Computed values

According to TM, the point defect Ga_In⁰ (site 1 of 2) in ordered In0.25Ga0.375Al0.375Sb [P1, No. 1] (32-atom simulation cell, with respect to the elemental phases) (remark: doubtful: it includes the strain energy of another functional's geometry) has a formation energy of -0.06 eV.
At the r²SCAN+SOC level, Ir2Pt [I4/mmm] shows a density of states within about 0.2 eV of the Fermi level of 1.178 states/eV per atom and a mean Fermi velocity of 4.509 10⁵ m/s.
At the PBEsol level, Pb substituting for Cd in zinc-blende CdSe [F-43m] (1 in 16) shows a substitution energy of 0.82 eV.
According to PBEsol, ordered In0.5Al0.5Po [I4/mcm, No. 140] has a bulk modulus of 29 GPa.
At the PBEsol level, CoLa [P6_3/mmc, No. 194] shows a density of states within about 0.4 eV of the Fermi level of 0.828 states/eV per atom, a spin polarisation near the Fermi level of -4.76 % and a largest spin moment on one atom of 0.703 μB.
At the r²SCAN+D3(BJ)-ATM level, P substituting for S (site 1 of 7) in Mo2V2S7Se [P1] (1 in 14) shows a density of states within about 0.4 eV of the Fermi level of 0.424 states/eV per atom.
At the PBEsol level, the point defect Cu_i⁰ in Ga2InB2Sb5 [Cm, No. 8] (30-atom supercell) shows a density of states within about 0.4 eV of the Fermi level of 0.214 states/eV per atom.
At the r²SCAN level, the point defect Mg_Zn (next to 4 Au, 4 Ir and 6 Zn) in Zn3AuIr2 [P4/mmm, No. 123] (1 of 12 replaced) shows a substitution energy of -0.54 eV.
According to PBEsol, the point defect P_S (site 2 of 2) in SnZnAg2S3Te [P1, No. 1] (1 of 15 replaced) has a substitution energy of 1.26 eV.
According to HSE06, Mg4Pd3Cu [C2/m] has a density of states within about 0.4 eV of the Fermi level of 0.303 states/eV per atom.
According to HISS, the point defect H_i⁰ in AlCu2Ca [R-3m, No. 166] (32-atom supercell) has a density of states within about 0.4 eV of the Fermi level of 0.323 states/eV per atom.
According to HSE06, Rh3Mn2Si [Cmmm, No. 65] (remark: doubtful: it includes the strain energy of another functional's geometry) has a formation energy of -0.84 eV/atom.
At the HSE12s level, In2S (indium(I) sulfide) [R-3m, No. 166] shows a density of states within about 0.4 eV of the Fermi level of 0.283 states/eV per atom.
According to r²SCAN, CsRbK2Pt2Te4 [C2] has a bulk modulus of 24 GPa.
According to PBEsol, TaMgGe (001) [P4/nmm, No. 129] (slab thickness = 14.0 Å) has a work function of 3.98 eV.
At the r²SCAN+rVV10 level, the point defect Mn_V in B2 RuV [Pm-3m, No. 221] (1 of 16 replaced) (remark: doubtful: the cells may be in different spin or electronic states, so their differences needn't come from the stated change) shows a substitution energy of -1.20 eV.